Co2FeSn (#123) / PET-OMat-S (machine-learned potential) / bulk modulus 148 GPa
Hg2Cd2S3Te (#160) / PBEsol / bulk modulus 54 GPa